Computed values

Within DFT-PBEsol, Cd3AuP6 [P-1] (remark: doubtful: the cell and its end members may not have kept one structure) is found to have an E_mix (ref. Au2P3 and Cd2P3, both C2/m) of -24.78 meV atom⁻¹.